Simulation summary

* process e⁻ + GaCl3(PH3) → GaCl2(PH3)⁻ + Cl (DEA, gas phase, product anion as loosely associated fragments): B2GP-PLYP-D3(BJ)//ωB97X-D3(BJ) (remark: not checked against measurements) thermochemical threshold energy at 0 K 1.69 eV
* gas-phase dissociative ionization e⁻ + GaCl2(OiPr) → GaCl2⁺ + OiPr + 2 e⁻: ωB97M-V//ωB97X-D3(BJ) (remark: not checked against measurements) thermochemical threshold energy at 0 K 11.81 eV
* the gas-phase dissociative electron attachment e⁻ + CHF2OCH3 → CHF2O⁻ + CH3, parent molecule: difluoromethyl methyl ether: CCSD(T)//ωB97X-D3(BJ) (remark: not checked against measurements) thermochemical threshold energy at 0 K 0.19 eV
* the gas-phase ion-pair formation e⁻ + AlMe2(dmae) → AlMe2⁻ + dmae⁺ (rearranged) + e⁻, dmae: 2-dimethylaminoethoxo: PBE0-D3(BJ)//ωB97X-D3(BJ) (remark: not checked against measurements) thermochemical threshold energy at 0 K 9.80 eV
* the gas-phase dissociative electron attachment e⁻ + Mg(NEtMe)(OH) → Mg(OH)⁻ + NEtMe: B2GP-PLYP-D3(BJ)//ωB97X-D3(BJ) (remark: not checked against measurements) thermochemical threshold energy at 0 K 1.85 eV
* the gas-phase ion-pair formation e⁻ + Si(NH2)(OMe) → Si(OMe)⁺ + NH2⁻ + e⁻: ωB97M-V//ωB97X-D3(BJ) (remark: not checked against measurements) thermochemical threshold energy at 0 K 9.87 eV
* electron-impact cracking of WO(OH)2 gas to W(OH)2⁺ + O + 2e⁻: r2SCAN-D4//ωB97X-D3(BJ) (remark: not checked against measurements) thermochemical threshold energy at 0 K 14.61 eV
* Br⁺ fragment ion production via e⁻ + SbOBr3 → SbOBr2 + Br⁺ + 2e⁻ in the gas phase: B2GP-PLYP-D3(BJ)//ωB97X-D3(BJ) (remark: not checked against measurements) thermochemical threshold energy at 0 K 14.00 eV